We ran PET-MAD-S 1.6+D3(BJ) (machine-learned potential) on GaAl$_5$As$_6$ (Pm) and found that its formation energy is -0.57 eV per atom.